{"compound": "Mo3Ru6Co", "space_group": "P3m1", "method": "PBEsol", "lattice parameter a [Å]": 2.709, "cell parameter along the c axis [Å]": 21.56, "ρ_calc [g/cc]": 11.55, "nearest-neighbor distance averaged over all atoms [Å]": 2.616, "d_min(Co–first shell) [Å]": 2.517, "longest Co bond length in the first coordination shell [Å]": 2.709}